| formula | system | method | remark | isotropic ¹⁷O hyperfine coupling a [MHz] | axial ¹⁷O hyperfine coupling b (A∥ = a + 2b) [MHz] | quadrupole coupling eQVzz/h of ¹⁷O [MHz] | net spin on the atom (in its Voronoi cell) [electrons] |
|---|---|---|---|---|---|---|---|
| m-hafnium dioxide | C_{O}–Mg_{Hf}, charge 0, spin 1, on the O site with 3 Hf at a mean 2.08 Å, about C1 symmetry, nucleus: O with 4 Hf at 2.10 to 2.28 Å, 2.59 Å from the atom with the most spin | DD-PBE0 on HSE06 geometries | the ground state is unsure | -13.3 | -3.10 | -0.96 | 0.045 |